At the r2SCAN+rVV10 on rev-vdW-DF2 geometries level, an ordered monolayer of the phosphonic acid C11H26NO3P (R-PO(OH)2 → RPO3H* + ½ H2, R = 11-aminoundecyl) on clean Ir(111) (molecular coverage 3.93 nm⁻², 1 per periodic cell) (remark: not checked against measurements) shows a work function of the uncoated surface of 5.63 eV.